DFT results

Within rVV10, a 2D sheet of Bi2Te3 in R3m, rhombohedral (2 layers) (remark: doubtful) is found to have an ionization potential of 5.2 eV. Measurements on Bi2Te3 (R-3m) find an ionisation energy of 5.3 eV (photoemission threshold).